{"formula": "a 4-atom Bi cluster on Mo(110), with half a layer of O in threefold hollows (2×1)", "case": "lowest form found, unreacted with the surface", "xc": "r²SCAN+rVV10", "remark": "this method missed its lab check; a larger cell may hold a lower, longer shape; the flat form isn't level", "binding energy per atom against isolated adatoms (positive if bound) [eV]": -0.16, "energy to detach one atom as an isolated adatom [eV]": -0.48, "binding energy per atom against free atoms (positive if bound) [eV]": 2.76, "energy to split into adsorbed clusters of 2 and 2 atoms [eV]": -0.51}
{"formula": "the reaction Rh(CH2CHCHCH2)(Cp)* → Rh(Cp)* + CH2CHCHCH2* on Rh(211) precovered with 11.2 H per nm²", "case": "1.78 nm² cell", "xc": "rev-vdW-DF2", "remark": "this method missed its lab check on clean surfaces' barriers; it binds differently on the clean surface", "energy of the transition state less that on the clean surface, both relative to the gas [eV]": 1.03}
{"formula": "gaseous VPhCl3", "case": "name: trichloro(phenyl)vanadium", "xc": "binary-encounter-Bethe (BEB) theory on Hartree-Fock orbitals with an ωB97M-V threshold", "remark": "not checked against measurements", "electron-impact ionization rate coefficient (Maxwellian electrons, kT = 2 eV) [m³/s]": 4.3e-16, "electron-impact ionization rate coefficient (Maxwellian electrons, kT = 3 eV) [m³/s]": 3.9e-15, "electron-impact ionization rate coefficient (Maxwellian electrons, kT = 5 eV) [m³/s]": 2.8e-14, "electron-impact ionization rate coefficient (Maxwellian electrons, kT = 10 eV) [m³/s]": 1.5e-13}
{"formula": "alpha-Al2O3", "sg": "R-3c", "case": "Te on O's site, net spin 0 μB at charge 0 and 1 μB at charge -1", "xc": "HISS", "remark": "one charge is never the lowest (negative U)", "mass-weighted displacement ΔQ between the charge states (0/-1) [amu^½ Å]": 6.85, "largest displacement of an atom between the charge states (0/-1) [Å]": 0.82}
{"formula": "m-HfO2(-111) surface, modified from bare by replacing O with 2 Br (0.8 nm⁻²)", "case": "recoil ejection of HfBr2 from the surface, whole HfBr2 group kicked away from the surface along its normal, ligands shared with neighbours included, 5 Hf-O and 3 Br-Hf surface bonds, Hf 1.98 Å below the topmost atom, 1.31 nm² slab cell at 0 K", "xc": "RPBE on r²SCAN geometries", "remark": "not checked against measurements", "frozen-atom removal energy (to take neutral HfBr2 far away with every atom frozen) [eV]": 16.42}
{"formula": "amorphous InGaZnO4 with 6.9 OH per nm²", "case": "band of the bend of OH bonded to Ga (one mode per cell) at the reacting site after the step O-H* + Si(OEt)4 → O-Si(OEt)3* + EtOH, 1.2 nm² cell", "xc": "rev-vdW-DF2", "remark": "such values missed their lab check in r2SCAN+rVV10; one small patch, and a learned potential made the glass; the product may have lower forms", "harmonic wavenumber [cm-1]": 985}
{"formula": "α-cristobalite SiO2(101) with 4.9 single silanols per nm²", "case": "C atom (in C4H12NO3Si; bonded to 3 H and C; one of 2 alike) of the adsorbed product of the step O-SiH2(NEt2)* + O3 → O-SiH(NEt2)(OOOH)* (earlier: SiH2(NEt2)2 binds at O-H and loses NEt2 as HNEt2), coverage 0.61 per nm²", "xc": "r²SCAN ΔSCF on r²SCAN+rVV10 geometries", "remark": "not checked against measurements; the product may have lower forms", "core-level C 1s binding-energy shift (relative to C bonded to 3 H and C in gaseous SiH2(NEt2)2) [eV]": 0.03, "initial-state part of the C 1s shift (relative to C bonded to 3 H and C in gaseous SiH2(NEt2)2) [eV]": 0.58, "final-state (screening) part of the C 1s shift (relative to C bonded to 3 H and C in gaseous SiH2(NEt2)2) [eV]": -0.55}
{"formula": "amorphous InGaO_x (In/Ga = 1/2)", "case": "In atom (bonded to 5 O; to 6 O without the defect; 2.44 Å from the defect) at an O vacancy (charge 0; the missing O was bonded to 3 In and 1 Ga; nearest metals In at 1.7 Å, Ga at 2.1 Å, In at 2.3 Å, In at 2.4 Å and Ga at 3.0 Å)", "xc": "r2SCAN", "remark": "not checked against measurements; a learned potential made the glass; with the core hole its sign may differ", "initial-state In 1s binding-energy shift (relative to its element's mean in the defect-free film) [eV]": 0.84, "initial-state In 1s binding-energy shift (relative to the same atom without the defect) [eV]": 0.51}
{"formula": "uncovered (100) face of Si0.5Ge0.5, reconstructed into asymmetric dimers with primitive (2×2) periodicity", "case": "O atom (bonded to 2 Si of the surface) of adsorbed atomic O, adsorption density 0.82 nm⁻²", "xc": "HSE06 ΔSCF on r²SCAN+rVV10 geometries", "remark": "not checked against measurements; one random arrangement of the alloy; a bond of the surface opens", "core-level O 1s binding-energy shift (relative to O bonded to 2 H in gaseous H2O) [eV]": -3.90}
{"formula": "diamond-cubic germanium", "case": "(In_Ge + H_i) complex, at the measured lattice, charge 0, atom: Ge with 1 H at 1.57 Å and 3 Ge at 2.43 Å, 1.6 Å from the defect", "xc": "HSE06 ΔSCF on r²SCAN geometries", "remark": "such values missed their lab check; one k-point can split like atoms by about 0.3 eV", "core-level Ge 2p binding-energy shift (relative to the perfect crystal) [eV]": 0.26}
{"formula": "C_O-H complex near the a-HfO2/a-InGaZn4O7 interface", "case": "at a depth of 0.2 Å in amorphous HfO2 from interface 1", "xc": "HSE06", "remark": "one site in one model; includes a wider rearrangement of the stack; an unsure charge correction; its depth differs with its charge; the passivant doesn't stay bonded at the defect; not checked against measurements", "passivation reaction energy (negative if exothermic) exchanging atoms with H2 molecules (Fermi level at mid-gap of amorphous InGaZn4O7) [eV]": -1.15}
{"formula": "amorphous GaZnO_x (Ga/Zn = 1/5)", "case": "O atom (bonded to 3 Zn; to 4 Zn without the defect; 3.64 Å from the defect) at interstitial H (charge -1; as a hydroxyl; nearest metals Zn at 2.5 Å, Zn at 2.5 Å, Zn at 2.6 Å, Zn at 2.6 Å and Zn at 2.9 Å)", "xc": "r2SCAN", "remark": "not checked against measurements; a learned potential made the glass; it may ionize in a larger cell; metals trap two of the electrons, and in HSE06 such forms are almost never as stable as charge +1; includes a lasting rearrangement of the glass; without the cell's charged background, about 0.2 eV higher per unit of positive charge; with the core hole its sign may differ", "initial-state O 1s binding-energy shift (relative to its element's mean in the defect-free film) [eV]": -0.37, "initial-state O 1s binding-energy shift (relative to the same atom without the defect) [eV]": -0.66}
{"formula": "H atom transfer from adsorbed CH3CH(CH3)NCHCHNC(CH2)CH3 to the Al-terminated NiAl(100) surface, leaving CH3C(CH2)NCHCHNC(CH3)CH3*", "xc": "rev-vdW-DF2", "remark": "this method missed its lab check", "activation barrier from the adsorbed reactant [eV]": 0.54, "energy of the transition state relative to the gas-phase reactant [eV]": -4.48}
{"formula": "zinc blende gallium arsenide", "sg": "F-43m", "case": "(S_As + V_Ga) complex, -1 charge state, S = 1/2, symmetry close to Cs", "xc": "DD-PBE0 on HSE06 geometries", "net spin on all the As atoms [electrons]": 0.83, "net spin on all the Ga atoms [electrons]": 0.17, "net spin on all the S atoms [electrons]": 0.00}
{"formula": "O solute diffusion along the fcc-Ir Σ7 (321)/[-111] symmetric tilt GB", "xc": "r2SCAN", "remark": "this method missed its lab check", "segregation energy from its most stable site in bulk Ir (negative if bound) [eV]": -1.12}
{"formula": "freestanding ZrO2 membrane with (001) faces and 6 cation layers, derived from the antipolar orthorhombic Pbca polymorph", "case": "indices based on a 10.1 × 5.3 × 5.1 Å unit cell, -1.5% in-plane biaxial strain, no adsorbates", "xc": "LDA on r²SCAN+rVV10 geometries", "remark": "not checked against measurements; it may have no barrier to the lower form; only metastable", "surface energy (mean of both faces, relative to the equally strained crystal) [J/m2]": 2.0, "energy relative to the bulk monoclinic (P21/c) phase without strain [meV per cation]": 546.2, "magnitude of the difference between its faces' vacuum levels [eV]": 0.00}